formula & space group & theory & result \\
\hline
GaNiW6 & Pm-3 & r2SCAN & theoretical density 17.01 g cm⁻³; ⟨d_NN⟩ 2.539 Å; unit-cell edge length a 4.936 Å; average W-site bond length (14 nearest neighbors) 2.868 Å \\
BaRa2Sc3Si3H3 & R3 & r2SCAN & average electron effective mass 1.27 m_e \\